## bilayer of GaSe-type Ga2SSe (S-Ga-Ga-Se from the bottom) on SnS2 in AbC AbbA stacking, stacking listed bottom to top, anions in uppercase, layers strained to a common in-plane lattice constant
rev-vdW-DF2 results
remark: not checked against measurements
electrostatic potential jump from the vacuum below to the vacuum above: 320.5 mV
interlayer shear mode (SM) frequency for rigid layers: 18.3 cm-1
interlayer breathing mode of rigid layers: 29.4 cm-1

## an antiparallel bilayer of CdI2-type ZnBr2 on SnSe2 in AbC CbA stacking, sites lettered from the bottom, anions in capitals, strained to a common lattice
rev-vdW-DF2 results
remark: not checked against measurements
electrostatic potential jump from the vacuum below to the vacuum above: 60.0 mV

## an antiparallel bilayer of Bi2SeTe2 in AbCaB CbAcB stacking, sites lettered from the bottom, anions in capitals
HSE06-D3(BJ) on r2SCAN+rVV10 geometries results
remark: not checked against measurements
electrostatic potential jump from the vacuum below to the vacuum above: 36.5 mV

## GaSe 4-layer slab, AbbA/BccB/CbbC/AccA stacking, stacking listed bottom to top, anions in uppercase
HSE06-D3(BJ) on r2SCAN+rVV10 geometries results
remark: not checked against measurements
electrostatic potential jump from the vacuum below to the vacuum above: 0.0 mV
out-of-plane 2D polarization (positive upward): 0.000 pC/m

## a bilayer of GaSe-type Ga2SeTe (Te-Ga-Ga-Se from the bottom) on SnSe2 in AbC AbbA stacking, sites lettered from the bottom, anions in capitals, strained to a common lattice
rev-vdW-DF2 results
remark: not checked against measurements; rough, as the gap is nearly or fully closed
electrostatic potential jump from the vacuum below to the vacuum above: 63.9 mV
interlayer shear mode (SM) frequency for rigid layers: 16.3 cm-1
interlayer breathing mode of rigid layers: 24.2 cm-1

## bilayer of GaSe-type Ga2SSe (S-Ga-Ga-Se from the bottom) on PtSe2 in AbC AccA stacking, stacking listed bottom to top, anions in uppercase, layers strained to a common in-plane lattice constant
optB86b-vdW results
remark: not checked against measurements
electrostatic potential jump from the vacuum below to the vacuum above: 401.9 mV
interlayer shear mode (SM) frequency for rigid layers: 15.3 cm-1
interlayer breathing mode of rigid layers: 25.0 cm-1

## PtSSe (S-Pt-Se upward) on SnS2, AbC BaC stacked heterobilayer, stacking listed bottom to top, anions in uppercase, layers strained to a common in-plane lattice constant
HSE06-D3(BJ) on r2SCAN+rVV10 geometries results
remark: not checked against measurements
electrostatic potential jump from the vacuum below to the vacuum above: 608.9 mV

## a bilayer of GaSe-type Ga2SeTe (Se-Ga-Ga-Te from the bottom) on ZrSe2 midway between AbC AccA and AbC BaaB stacking, sites lettered from the bottom, anions in capitals, strained to a common lattice
optB86b-vdW results
remark: not checked against measurements; rough, as the gap is nearly or fully closed
electrostatic potential jump from the vacuum below to the vacuum above: 400.5 mV